According to rev-vdW-DF2, the band of the free S-H stretch of hydrogen-bonded SH2 bonded to Zn (mixed with the S-H stretch of SH bonded to Zn; one mode per cell) on zincblende ZnS(110) surface with one H$_{2}$S adsorbed per surface Zn atom and 1/3 of the molecules dissociated to SH + H (1.2 nm² supercell) (remark: not checked against measurements) has an infrared intensity (per cell, field normal to the surface) of 0.0 km/mol.
At the RPBE level, W interface diffusion at the Mo(110) ∥ TiN(111) CSL interface (Ti termination) (14:13 surface unit cells, twist angle 0.8°, in-plane strain in TiN of 0.2% and -2.7%) (remark: the same calculation in r2SCAN missed its lab check; an idealized interface) shows a migration barrier of the pair of substitutional W and a vacancy on Mo sites (along [-111]) of 1.30 eV and a migration barrier of the pair of substitutional W and a vacancy on Mo sites (along [1-12]) of 1.30 eV.
At the r²SCAN ΔSCF on r²SCAN+rVV10 geometries level, a surface Cu atom (bonded to H and 9 Cu, and to B of the adsorbate; 0.1 Å above the adsorbate-free surface's top heavy atom) beside the adsorbed product of the step BH3 → BH2* + H* on bare Cu(111) (coverage 1.14 per nm²) (remark: its lab check passed, but had no case like this; the product may have lower forms) shows a core-level Cu 2p3/2 binding energy (from the Fermi level, calibrated to one measured line) of 933.01 eV, a core-level Cu 2p3/2 binding-energy shift (relative to the substrate's own line) of 0.21 eV, an initial-state part of the Cu 2p3/2 shift (relative to the substrate's own line) of 0.45 eV and a final-state (screening) part of the Cu 2p3/2 shift (relative to the substrate's own line) of -0.24 eV.
According to r²SCAN, In-doped layered hexagonal ZnO with charge-compensating cation vacancies (In on 12.5%, vacancies on 6.25% of cation sites), layers held flat (cell and ions relaxed to zero stress, single Zn$_{39}$In$_{6}$O$_{48}$ SQS cell) (remark: the same calculation in HSE06 missed its lab check) has a calculated band gap (counting any defect levels) of 1.3 eV.
At the HSE level, an Au substitutional on Ga ($\mathrm{Au_{Ga}}$) in β-gallium oxide (C2/m) (6-coordinate Ga site, mean Ga–O bond length 2.00 Å, spin-only moments 1 μB (charge +1) and 0 μB (charge 0)) (remark: the host also self-traps holes; from an extrapolated curve; such barriers missed their lab check, and real ones can be far lower) shows a classical capture barrier from the configuration-coordinate curves (hole capture at charge 0) of 0.24 eV.
According to r²SCAN+rVV10 on r²SCAN geometries, an additional Ni atom in organosilicate glass (SiCOH) with a 25% fraction of CH$_{2}$ bridging groups (charge state +2, E$_{F}$ at midgap, averaged over the lowest-energy site of each cell) (remark: not checked against measurements; the glass is a bond-switching model) has a solution energy (against bulk Ni) of 5.11 eV and a solution energy (against a free Ni atom) of 0.26 eV.
According to r²SCAN on HSE06 geometries, Lu on Hf's site next to Sn on Hf's site in monoclinic HfO2 (P21/c) (charge +1, spin 1, about C1 symmetry, nucleus: O with 2 Hf at 2.12 to 2.21 Å and 1 Lu at 2.23 Å, with the most spin) (remark: in a test radical the isotropic part was over 25% off the all-electron value) has an isotropic ¹⁷O hyperfine coupling a of -38.0 MHz and an axial ¹⁷O hyperfine coupling b (A∥ = a + 2b) of -48.3 MHz.
At the RPBE//rev-vdW-DF2 level, the reaction Rh(C2H4)2(acac)* → Rh(CH3C(O)CHC(CH2)O)(C2H4)2* + H* on Rh(211) precovered with 1.7 acac per nm² (1.78 nm² cell, acac: acetylacetonate) (remark: it binds differently on the clean surface) shows an energy of the transition state less that on the clean surface, both relative to the gas of 2.28 eV.
According to r²SCAN, a-InGaZnO (In:Ga:Zn = 2:2:1) with one O atom replaced by F (averaged across sites) (remark: a learned potential made the glass; not checked against measurements; a lower hop is often missed; one hop doesn't show how mobile it is) has a lowest single-hop barrier (charge +1, F moves to another place) of 1.61 eV.
According to r²SCAN, Ti substituting for Si at the (101) twin boundary in MnP-type NiSi (substituting for Si 1.8 Å from the boundary plane, one solute atom per 1.01 nm²) (remark: not checked against measurements) has a segregation energy from a substitutional site in bulk NiSi (negative if bound) of -0.46 eV.
According to r²SCAN, cation-codoped polar orthorhombic ZrO$_{2}$ containing Zn (6.25% of cation sites) and Mo (6.25% of cation sites) (cell relaxed to zero stress, single Zr$_{28}$Zn$_{2}$Mo$_{2}$O$_{64}$ SQS, all units switched together via the tetragonal structure) (remark: not checked against measurements; the tetragonal structure is distorted) has an energy of the reversed state relative to the start, with the dopants left in place of -2.0 meV per formula unit and a spontaneous polarization (half the charge switched along c) of 48.1 μC/cm².
According to rev-vdW-DF2, Si$_{2}$Cl$_{6}$* → SiCl$_{2}$SiCl$_{3}$* + Cl* on the Si/Ti-terminated C54-TiSi$_{2}$(131) surface (lattice parameters a < b < c) (remark: the saddle is mainly another motion than the bond's breaking) has a Si-Cl distance in the transition state (breaking bond) of 2.07 Å, a magnitude of the transition state's imaginary frequency (rigid slab) of 59 cm-1, a net Bader charge on the adsorbate in the transition state of -0.36 e and a zero-point correction to the forward barrier of -0.02 eV.
At the harmonic transition-state theory on rev-vdW-DF2 level, the reaction Al(CH3)3Cl* + NiCl* → Al(CH3)2Cl* + Ni(CH3)Cl* on Al-terminated NiAl(100) (remark: this method missed its lab check on barriers; a bond is so stretched that an adsorbate may be little more than its pieces; the saddle has no imaginary mode on a rigid slab; close to its periodic image, so may depend on the cell's size) shows a log10 of the forward rate constant in s⁻¹ (200 °C, per site at unit coverages) of 6.3, a log10 of the forward rate constant in s⁻¹ (300 °C, per site at unit coverages) of 7.4 and a log10 of the forward rate constant in s⁻¹ (400 °C, per site at unit coverages) of 8.3.
According to r²SCAN molecular dynamics, the recoil ejection of HCl from the surface of reconstructed amorphous Al$_{2}$O$_{3}$ with OH, plus 7.2 HCl per nm² (E$_{recoil}$ = 0.3336 eV applied to HCl as a whole along the outward surface normal, no covalent bond to the surface, Cl outermost, 1.11 nm² surface cell, 0 K, one trajectory) (remark: may be off, as the trajectory didn't conserve energy well; a learned potential made the glass) has a kinetic energy of the HCl along the normal (at 40.3 fs) of 0.28 eV, a kinetic energy of the HCl along the normal (at 83.8 fs) of 0.21 eV, a kinetic energy of the HCl along the normal (at 134.8 fs) of 0.16 eV, a kinetic energy of the HCl along the normal (at 191.8 fs) of 0.13 eV and a kinetic energy of the HCl along the normal (at 254.8 fs) of 0.11 eV.
According to r²SCAN, an excess Li atom in non-crystalline Ta$_{39}$Al$_{14}$N$_{47}$ (optimized from starting points in the largest free-volume pockets, avg. over sites) (remark: not checked against measurements; a learned potential made the glass) has a solution energy (against bulk Li) of -0.30 eV.
At the RPBE level, Si diffusion along the (21-31) twin boundary in hcp Ru (remark: the same calculation in r2SCAN missed its lab check) shows a segregation energy from its most stable site in bulk Ru (negative if bound) of -1.08 eV.
At the rev-vdW-DF2 level, HfH(NH)Cl* dissociation to HfH(NH)* + Cl* on the HfN(100) surface exposing both Hf and N shows a Hf-Cl distance in the transition state (breaking bond) of 3.49 Å, a magnitude of the transition state's imaginary frequency (rigid slab) of 67 cm-1, a net Bader charge on the adsorbate in the transition state of -1.14 e and a zero-point correction to the forward barrier of -0.04 eV.
According to r²SCAN+rVV10//rev-vdW-DF2, CH3N(CH2)CHCH adsorbed on Co/Si-terminated CoSi2(110) (remark: the same calculation in rev-vdW-DF2 missed its lab check) has a formation energy (against CH4(g), NH3(g) and H2(g)) of 3.81 eV.
According to DFT-LDA, a 6-layer stack of BN in Ab Bc Ca Ab Bc Ab stacking (bottom-up stacking notation, uppercase anions) (remark: not checked against measurements) has a lattice constant (fixed at the lone layer's) of 2.489 Å, an electrostatic potential step (vacuum above minus below) of 442.9 mV and an out-of-plane 2D polarization (positive upward) of 3.922 pC/m.
According to PBEsol on r²SCAN geometries, vacancy-assisted Zr migration in scandium trialuminide (Pm$\bar{3}$m) (Zr substituting for Al together with an Al vacancy as the initial state, whose lowest-energy solute-vacancy complex places Zr on an Sc site) (remark: not checked against measurements; an upper bound; activation energies built on it missed their lab check) has a migration barrier (in all three dimensions) of 1.53 eV and a top of the highest hop in which the guest moves (above the lowest guest-vacancy pair) of 0.83 eV.
At the GGA-PBEsol level, barium-doped Hf$_{0.75}$Zr$_{0.25}$O$_{2}$ in the polar Pca2_1 phase, Ba on 6.25% of cation sites with compensating V_O on 3.12% of O sites (cell and ions relaxed to zero stress, single Hf$_{23}$Zr$_{7}$Ba$_{2}$O$_{62}$ SQS cell) (remark: not checked against measurements) shows a Hill bulk modulus of 184 GPa and a Hill shear modulus of 95 GPa.
According to LC-ωPBE-D3(BJ)/SMD//B3LYP-D4, the aqueous cleavage of the Si-Si bond of Si(OH)-Si at a corner of a ten-atom cage cut from silicon and capped with H, as on a (111) face (a cluster model of silicon) by OH⁻ with N(CH3)4⁺ (3 further explicit waters, etchant at 1 mol/L, its parts already together, direct path with no adduct) (remark: this method missed its lab check; a lower path may exist) has a Gibbs energy barrier at 25 °C (largest rise from the reactants or any minimum reached first) of 73.8 kJ/mol and a log10 of the Eyring rate per bond in s⁻¹ (25 °C, 1 mol/L of preassociated etchant) of -0.1.
According to LC-ωPBE-D3(BJ)/SMD//B3LYP-D4, the neutral aqueous hydrolysis of Si(OH)$_{3}$-F at the Si–F bond (+2 explicit H2O, pure H2O, associative, not the lowest path found) (remark: this method missed its lab check) has a Gibbs energy barrier at 25 °C (largest rise from the reactants or any minimum reached first) of 84.2 kJ/mol.
At the r²SCAN+rVV10 level, the reaction Zr-O + CH3OH → Zr-OCH3 + H-O of one molecule with one Zr-O bond in non-crystalline ZrO$_{2}$ (before the molecule arrives at one representative 2.13 Å Zr–O bond, attacked Zr coordinated by 6 O, leaving O by 3 Zr at 110° and 143° to that bond) (remark: a learned potential made the glass) shows a Bader charge of the attacked Zr of 2.65 e and a Bader charge of the leaving O of -1.28 e.
According to rev-vdW-DF2, TaBr$_{5}$ adsorbed on the Al-terminated Al$_{3}$Ta(110) surface pre-covered by 17.2 H nm⁻² (1.4 nm² surface supercell) (remark: the surface itself rearranges; the layer rearranges into a higher form than its reference, and a lower one may exist; it may split as it lands; the search may have missed a lower arrangement of the layer; may include a further rebuilding of the surface) has a shortest bond from adsorbate Ta to surface Al of 3.09 Å, a shortest bond from adsorbate Br to surface Al of 2.42 Å and a longest Ta-Br bond length within the adsorbate of 2.82 Å.
According to HSE, near-interfacial O_i defect in an a-HfO$_{2}$/a-InGaZn$_{4}$O$_{7}$ stack (2.4 Å from interface 1 in a-HfO$_{2}$, coordinated by 3 Hf and 1 O in the +2 charge state and by 4 Hf in the -2 charge state) (remark: one site in one model; includes a wider rearrangement of the stack; the defect moves or rebonds away from this site; not converged with the cell's size; its depth differs with its charge; this method missed its lab check) has an effective correlation energy U (charge 0) of 2.47 eV.
At the transition-state theory with Eckart tunneling on PW6B95-D3(BJ)//ωB97X-D3(BJ) level, the gas-phase ligand exchange WOF4 + SiCl(CH3)3 → WOClF3 + SiF(CH3)3 (remark: not checked against measurements) shows a log10 of the rate constant in cm³ molecule⁻¹ s⁻¹ (100 °C, high-pressure limit) of -23.1, a log10 of the rate constant in cm³ molecule⁻¹ s⁻¹ (200 °C, high-pressure limit) of -21.4, a log10 of the rate constant in cm³ molecule⁻¹ s⁻¹ (300 °C, high-pressure limit) of -20.3 and a log10 of the rate constant in cm³ molecule⁻¹ s⁻¹ (400 °C, high-pressure limit) of -19.5.
At the rev-vdW-DF2 level, Al(C2H5)Cp adsorbed on Al/Cu-terminated θ-CuAl2(101) shows a shortest bond from adsorbate Al to surface Cu of 2.31 Å, a shortest bond from adsorbate Al to surface Al of 3.02 Å, a shortest bond from adsorbate C to surface Al of 2.32 Å, a longest Al-C bond length within the adsorbate of 2.23 Å and a longest C-C bond length within the adsorbate of 1.53 Å.
According to GGA-PBEsol, a (110) superlattice of perovskite SrTiO3 and SrSnO3 (1 and 1 cation planes in turn, stress-free, space group P21, pseudocubic axes a ≤ b) (remark: the same calculation in r2SCAN+rVV10 missed its lab check; omits the quantum motion that keeps real SrTiO3 non-polar) has a soft-mode frequency along a of 95 cm-1, a soft-mode frequency along b of 95 cm-1, a soft-mode frequency along c of 141 cm-1, a soft-mode share of the ionic permittivity along a of 0.15, a soft-mode share of the ionic permittivity along b of 0.10 and a soft-mode share of the ionic permittivity along c of 0.26.
At the r²SCAN level, interstitial Ni in wurtzite AlN (P63mc) (charge +1, 1 unpaired electron) shows a distance from Ni to Al (the 4th nearest Al) of 2.33 Å, a stretching force constant between Ni and Al (the 4th nearest Al) of 5.7 eV/Å², a distance from Ni to Al (the 5th to 6th nearest Al) of 2.36 Å, a stretching force constant between Ni and Al (the 5th to 6th nearest Al) of 4.9 eV/Å², a distance from Ni to N (the 4th nearest N) of 2.41 Å and a stretching force constant between Ni and N (the 4th nearest N) of -0.7 eV/Å².
According to r²SCAN molecular dynamics, one impact of a neutral 15 eV Ar atom on silicon (100) (clean p(2×2) buckled-dimer starting surface, added fluorine coverage 13.5 nm⁻²) (incident along the normal, aimed at a point 0.1 Å from the highest atom, which is F, on a line that passes 0.10 Å from F 1.0 Å above the top and 1.01 Å from Si 0.2 Å below the top, slab at 0 K, depths below the host's highest atom, negative above it) (remark: one trajectory, not a mean) has a distance from the projectile to its nearest atom (at 96.7 fs) of 2.66 Å, a distance from the projectile to its nearest atom (at 138 fs) of 2.69 Å, a distance from the projectile to its nearest atom (at 180 fs) of 2.34 Å, a distance from the projectile to its nearest atom (at 222 fs) of 3.00 Å, a distance from the projectile to its nearest atom (at 294 fs) of 3.57 Å and a distance from the projectile to its nearest atom (at 330 fs) of 4.12 Å.
At the LAK on r²SCAN geometries level, InAlP2 (P-4m2) with Si on 6.25% of the P sites (1.4×10²¹ cm⁻³) (ordered alloy, periodic array of neutral dopants, at the undoped r2SCAN lattice, no spin-orbit coupling) (remark: not checked against measurements) shows a shift of the valence band edge on doping (aligned at the host's cores) of 0.282 eV, a spectral weight kept by the valence band edge of 73 %, a share of the valence band edge on Si of 11 %, a spin splitting of the valence band edge (minority minus majority) of 0.188 eV, a shift of the conduction band edge on doping (aligned at the host's cores) of 0.048 eV and a spectral weight kept by the conduction band edge of 99 %.